crystal & symmetry & functional & ρ$_{calc}$ [g/cm3] & formation energy ΔE$_{cp}$ relative to the most competing phases [meV per atom] & atomization energy per atom [eV per atom] \\
\hline
Ag$_2$CdSnSe$_2$S$_2$ & C2 & r²SCAN+rVV10 & 5.39 & 20 & 3.23 \\